Computed values

[G₀W₀@HSE06] SrCd2Sb2 (space group P-3m1), on the r2SCAN+rVV10 structure: computed bandgap energy = 0.76 eV
[G₀W₀@r2SCAN] defect chalcopyrite CdGa2S4 (space group I-4), on the r2SCAN structure: computed bandgap energy = 3.74 eV [experiment: band gap = 3.44 eV (single crystal, photoelectric measurements)]